According to r²SCAN, an O atom (bonded to 3 In and 1 Zn; 2.58 Å from the defect) at an O vacancy (charge +2; the missing O was bonded to 3 In; nearest metals In at 2.2 Å, In at 2.3 Å, In at 2.6 Å, Ga at 3.3 Å and Zn at 3.7 Å) in reduced-density amorphous InGaZnO₄ (ρ = 4.75 g cm⁻³) (remark: not checked against measurements; a learned potential made the glass; includes a lasting rearrangement of the glass; without the cell's charged background, about 0.2 eV higher per unit of positive charge; with the core hole its sign may differ) has an O 1s binding energy shift in the initial-state approximation, relative to the O mean in the pristine film of 1.29 eV and a change in the atom's initial-state O 1s binding energy on introducing the defect of 0.72 eV. At the r²SCAN level, an O atom (neighbours Ga at 1.83 Å (which has 4 O), Zn at 2.16 Å (5 O), Zn at 2.18 Å (5 O), In at 2.19 Å (5 O); 3.35 Å from the defect) at an O vacancy (charge +2; the missing O was bonded to 2 In and 2 Zn; nearest metals Zn at 1.7 Å, In at 2.6 Å, Ga at 3.0 Å, Zn at 3.1 Å and Zn at 3.2 Å) in amorphous phase of In-Ga-Zn-O with 1:1:2 cation stoichiometry (remark: not checked against measurements; a learned potential made the glass; includes a lasting rearrangement of the glass; without the cell's charged background, about 0.2 eV higher per unit of positive charge; with the core hole its sign may differ) shows an O 1s binding energy shift in the initial-state approximation, relative to the O mean in the pristine film of 0.67 eV and a change in the atom's initial-state O 1s binding energy on introducing the defect of 0.79 eV.